DFT results

At the PET-OMat-S (machine-learned potential) level, rhombohedral Y₃Sc₃InN₇ (R3m) shows a lowest optical phonon frequency at Γ (imaginary shown as negative) of 65.39 cm⁻¹.
According to PBEsol, tetragonal Bi₂ScAlO₆ (P4/mmm) has a lowest optical phonon frequency at Γ (imaginary shown as negative) of -213.7 cm⁻¹.
According to MACE-MPA-0 (machine-learned potential), tetrataenite (NiFe) (under 3 GPa pressure) has a lowest optical phonon frequency at Γ (imaginary shown as negative) of 173.4 cm⁻¹.
At the PBEsol level, trigonal ordered In₀.₅Ga₀.₅Sb (P3m1) (-2% biaxial strain parallel to (10-10)) shows a lowest optical phonon frequency at Γ (imaginary shown as negative) of 14.71 cm⁻¹.
At the MACE-MPA-0 (machine-learned potential) level, Ba3CaSb2O (P4/mmm) shows a lowest optical phonon frequency at Γ (imaginary shown as negative) of -105.2 cm⁻¹.
At the PET-OMat-S (machine-learned potential) level, AuNiAl4 (Cccm) shows a lowest optical phonon frequency at Γ (imaginary shown as negative) of 52.86 cm⁻¹.
According to r2SCAN, cubic Cd₂YNbO₆ (Fm-3m) has a lowest optical phonon frequency at Γ (imaginary shown as negative) of -307.9 cm⁻¹.
At the r2SCAN level, rutile-type WO₂ shows a lowest optical phonon frequency at Γ (imaginary shown as negative) of 132.4 cm⁻¹.
According to SevenNet-0 (machine-learned potential), NaLaZr2O6 (Imm2) (+2.4% biaxial strain in the (001) plane) has a lowest optical phonon frequency at Γ (imaginary shown as negative) of -41.29 cm⁻¹.
Measurements on unstrained K2CO3 (monoclinic) find a refractive index of 1.531 (at 589 nm, single value listed). According to PBE, K2CO3 (P63/mmc) (+1.5% uniaxial strain along [0001]) has a lowest optical phonon frequency at Γ (imaginary shown as negative) of 42.34 cm⁻¹, a ⟨ε_∞⟩ of 2.248, a direction-averaged n(0) of 1.499 and a linear birefringence (e-ray index minus o-ray index) of -0.139.
According to PBEsol, Ga3AlAs4 (P3m1) has a lowest optical phonon frequency at Γ (imaginary shown as negative) of 49.70 cm⁻¹.
At the PBE level, tetragonal ordered InP₀.₅As₀.₅ (P-4m2) (applied [001]–[100] shear of +4.5%) shows a lowest optical phonon frequency at Γ (imaginary shown as negative) of 56.34 cm⁻¹.